First-principles data

Within HSE06@PBE, a sheet of ZrSSe (-0.8% biaxial strain in its plane) is found to have a calculated bandgap of 1.39 eV. Within GGA-PBE, rhombohedral FeCoC₂O₆ (space group R-3) is found to have an electronic DOS in a window of about ±0.2 eV centered on the Fermi energy of 0.741 states/eV per atom, a near-EF spin polarization of -100 % and a largest on-site spin moment of 3.722 μB. AuCuSn2 (space group P3m1) was studied in GGA-PBE, where its electronic DOS in a window of about ±0.4 eV centered on the Fermi energy equals 0.351 states/eV per atom. tetragonal SnSi₅Ge₆ (space group P-4m2) was studied in GFN1-xTB (tight binding) (remark: doubtful: the gap is so narrow that the bands may be inverted), where its harmonic average of the effective mass of holes over crystal directions equals 0.159 m_0. W3MoS8 (space group P-6m2) (-1.2% uniaxial strain along [0001]) was studied in GFN1-xTB (tight binding), where its E(ε) − E(0) equals 0.666 meV atom⁻¹ and its applied uniaxial stress (σ > 0 for tension) equals -1.078 GPa. cubic Cs₄Pb₃GeBr₁₂ (space group Im-3m) was studied in LAK, where its formation energy per atom equals -1.58 eV/atom. Within r²SCAN, monoclinic OsIrS₄ (space group P2/m) (pressurized to 1.5 GPa) is found to have an electronic DOS in a window of about ±0.2 eV centered on the Fermi energy of 0.830 states/eV per atom. trigonal ordered WSnS₀.₅Se₃.₅ (space group P3m1) was studied in PBE+D3(BJ), where its electronic DOS in a window of about ±0.4 eV centered on the Fermi energy equals 0.244 states/eV per atom. Within r²SCAN, orthorhombic ordered Ba₀.₅Sr₀.₅ZrO₃ (space group Pmm2) (remark: doubtful) is found to have a harmonic average of the effective mass of holes over crystal directions of 1.418 m_0. Within MACE-MPA-0 (machine-learned potential), tetragonal ordered Si₀.₅Ge₀.₂₅Sn₀.₂₅ (space group P-4m2) is found to have a lowest zone-center optical phonon frequency (negative if imaginary) of 89.38 cm-1. YTaO2S2 (space group R-3m) was studied in SevenNet-0 (machine-learned potential) (remark: without LO-TO splitting), where its highest Γ-point phonon frequency equals 600 cm-1. Within rigid-ion Morse (force field), triclinic ZrSi₂GeO₈ (space group P-1) is found to have a volume of 9.6 Å3/atom. cubic TiNbI₆ (space group Fm-3m) (pressurized to 1 GPa) was studied in rVV10, where its electronic DOS in a window of about ±0.2 eV centered on the Fermi energy equals 0.813 states/eV per atom and its largest on-site spin moment equals 0.001 μB. Within r²SCAN, NiCu5 (space group P4/mmm) is found to have an electronic DOS in a window of about ±0.2 eV centered on the Fermi energy of 0.425 states/eV per atom. Within revPBE, CuAu-I ordered In₀.₅Ga₀.₅As ((001)-plane biaxial strain: -0.75%) is found to have a lowest zone-center optical phonon frequency (negative if imaginary) of 60.07 cm-1. monoclinic Zr₃TiSnAl₃ (space group Pm) was studied in GGA-PBE, where its calculated density equals 5.591 g/cm^3, its ⟨dNN⟩ equals 2.916 angstrom, its length of lattice vector a equals 6.040 angstrom, its cell length b equals 3.028 angstrom, its c lattice constant equals 8.463 angstrom and its interaxial angle β in the conventional cell equals 90.19 °. Within DFT-LDA, NiAs-type chromium antimonide (under uniaxial strain of +1% in the [11-20] direction) is found to have an electronic DOS in a window of about ±0.2 eV centered on the Fermi energy of 0.582 states/eV per atom, a mean magnitude of the group velocity on the Fermi surface of 4.548 10⁵ m/s, a near-EF spin polarization of 29.43 % and a largest on-site spin moment of 2.993 μB. Experiment gives unstrained CrSb (B8_1 (NiAs type), P63/mmc) an ordered moment of 2.7 μB (for Cr, given as 2S, below Neel point, neutron diffraction). Within PET-MAD-S 1.6 (machine-learned potential), tetragonal RbWN₂F (space group P4/mmm) is found to have a bulk modulus of 151 GPa. monoclinic Y₂AlBN₄ (space group Cm) was studied in r²SCAN, where its harmonic average of the effective mass of holes over crystal directions equals 1.853 m_0. hexagonal NaTaSeS (space group P-6m2) was studied in MS2, where its average electron effective mass equals 0.48 m_0. Within PBEsol+D3, rhombohedral SrMgSe₂ (space group R-3m) (+1.5% biaxial strain parallel to (0001), zero out-of-plane strain) (remark: without LO-TO splitting) is found to have a highest Γ-point phonon frequency of 254 cm-1. Within PBE+D3(BJ), trigonal HfSnSe₄ (space group P-3m1) is found to have a volume of 25.0 Å3/atom. Within GGA-PBE, SiGe (space group R-3m) is found to have a second-order elastic constant C33 of 162.9 GPa and a second-order elastic constant C44 of 49.55 GPa. Within revTPSS, rhombohedral ordered K₀.₅Li₀.₅BiO₃ (space group R32) (remark: doubtful: it includes the strain energy of another functional's geometry) is found to have a formation energy per atom of -1.11 eV/atom. Within DFT-LDA, CuPt-ordered InAs₀.₅Sb₀.₅ (space group R3m) ((11-20)-plane biaxial strain: +1.6%) (remark: doubtful) is found to have an electronic DOS in a window of about ±0.2 eV centered on the Fermi energy of 0.033 states/eV per atom. Within r²SCAN, monoclinic AgHgSbS₃ (space group Cc) is found to have a Sb-site bond length averaged over the 3 nearest neighbours of 2.490 angstrom. tetragonal ordered InP₀.₅As₀.₅ (space group P-4m2) (under uniaxial strain of +1.5% in the [001] direction) was studied in PET-OMAD-S (machine-learned potential), where its volume equals 26.9 Å3/atom. tetragonal TiTlAlAs₂ (space group P-4m2) was studied in GGA-PBE, where its electronic DOS in a window of about ±0.2 eV centered on the Fermi energy equals 0.778 states/eV per atom. Within WC, MgZnO2 (space group P3m1) (remark: doubtful: it includes the strain energy of another functional's geometry) is found to have a total energy with respect to the C2/m structure of 3.97 meV atom⁻¹. Within GGA-PBE, rock-salt TaC (space group Fm-3m) (-2.4% biaxial strain in the (001) plane, other dimensions held) (remark: without LO-TO splitting) is found to have a highest Γ-point phonon frequency of 621 cm-1. Within MACE-MPA-0 (machine-learned potential), orthorhombic TaOSe (space group Cmmm) is found to have a volume of 16.8 Å3/atom. Within PET-OMAD-S (machine-learned potential), trigonal ordered Cs₀.₅Li₁.₅S (space group P-3m1) is found to have a formation energy per atom of -1.01 eV/atom.